DFT results

Crystal  Space group  System  Theory  Remark  Result
CaBaAs2  P-6m2, hexagonal  (11-20)-oriented surface, 11.8 Å film  DFT-LDA  doubtful: it includes the strain energy of another functional's geometry  surface energy 0.82 J m⁻²
Ge5Si7  Pm, monoclinic  Sb incorporated on the Ge sublattice (site 1 of 5), 1 in 10  hybrid DFT (HSE06)  -  calculated widest DOS gap near the Fermi level E_F 0.894 eV; calculated energy gap between occupied and unoccupied states 0.000 eV
Cu2HgSiS2Se2  C2  -  DFT (r2SCAN)  -  a 11.90 Å; b-axis lattice constant 5.605 Å; lattice parameter c 5.614 Å
HfSc14Mg  P4/mmm, tetragonal  neutral missing Sc atom (site 4 of 5), 32-atom cell, from the pure elements  hybrid DFT (HSE06)  doubtful: it includes the strain energy of another functional's geometry  defect formation enthalpy ΔH_f 1.95 eV
Rh8Cu  I4/mmm  -  r²SCAN+D3(BJ)  -  calculated E_gap 0.00 eV
Ti2UO6  C2/m, monoclinic  (110)-oriented surface, 6.8 Å film  DFT (PBEsol)  -  net magnetization 0.22 μB per atom
YbOBr  P4/nmm, tetragonal  two-dimensional crystal, 1 layer  r²SCAN+D3(BJ)  4f levels left out  valence band maximum below the vacuum level 7.58 eV
CdPb2Te3  P-3m1, trigonal  neutral missing Te atom (next to 3 Cd and 3 Pb), 24-atom cell, from the pure elements  DFT (r2SCAN)  -  defect formation enthalpy ΔH_f 2.25 eV
SnGeSeTe  R3m, rhombohedral  (11-20)-oriented surface, 8.4 Å film  GLLB-SC  -  calculated E_gap 1.49 eV
orthorhombic VBaS3  -  (110)-oriented surface, 17.2 Å film  PBEsol+DMFT  -  largest paramagnetic-state d-shell local moment at long times 0.894 Bohr magnetons; largest instantaneous d-shell moment m_inst 1.884 Bohr magnetons; effective mass enhancement 1.692
SrBaTe2  P4/mmm, tetragonal  -  MACE-MPA-0 (machine-learned potential)  -  average volume per atom 41.3 A^3/atom
KN2O2SF5  P21/m  Cl substituting for S, 1 in 4  HSE06+D3(BJ)  -  substitutional energy 8.73 eV
CaPd2InGa  -  (100) film, about 9 Å thick (on the ordered crystal's own axes), with Al for the outermost Ga  HSE12  -  calculated E_gap 0.00 eV
RbGeVCl6  P312, trigonal  (11-20)-oriented surface, 6.5 Å film  DFT (PBEsol)  -  net magnetization 0.22 μB per atom
In4Na4AsP3  P1, triclinic  -  DFT (PBEsol)  -  K_0 33 GPa
MgTaIr2  P4/mmm  neutral Ta vacancy, 32-atom cell  hybrid DFT (HSE06)  -  near-Fermi-level density of states (DOS, window half-width ≈ 0.4 eV) 0.305 states/eV per atom
MnKSb  P4/nmm, tetragonal  (100)-oriented surface, 11.4 Å film  DFT (PBEsol)  not the ground state  net magnetization 1.31 μB per atom
alpha-PbO2-type SnO2  -  Au incorporated on the Sn sublattice, 1 in 8  vdW-DF-cx  -  cell spin magnetic moment 0.993 Bohr magnetons; maximum spin magnetic moment on a single atom 0.364 Bohr magnetons
LaAuGaAl2  -  (100) film, about 9 Å thick ({100} on the underlying tetragonal axes), with Sn for the outermost Al  WC  -  near-Fermi-level density of states (DOS, window half-width ≈ 0.2 eV) 0.432 states/eV per atom
Zn2Cu4Ca  I4/mmm, tetragonal  (101)-oriented surface, 3.9 Å film  DFT (PBEsol)  -  surface energy 1.45 J m⁻²
AuTi6As2  P-62m, hexagonal  (10-10)-oriented surface, 18.2 Å film  DFT (r2SCAN)  -  ⟨d_NN⟩ 2.620 Å; z_max − z_min of the slab's atomic positions 16.55 Å; smallest interatomic separation 2.564 Å
RhMn4Ta  F-43m, cubic  Ru incorporated on the Rh sublattice, 1 in 4  hybrid DFT (HSE06)  doubtful: the average over energy may be far from the value at the Fermi level itself, and can even change the other way  near-Fermi-level density of states (DOS, window half-width ≈ 0.4 eV) 0.610 states/eV per atom
Sc2S3  Fddd, orthorhombic  Pt incorporated on the Sc sublattice (site 1 of 2), 1 in 16  DFT (PBEsol)  -  substitutional energy 5.22 eV
LaPd2F8  C2/m  Rh substituting for Pd, 1 in 6  hybrid DFT (HSE06)  doubtful: the cells may be in different spin or electronic states, so their differences needn't come from the stated change  near-Fermi-level density of states (DOS, window half-width ≈ 0.4 eV) 0.001 states/eV per atom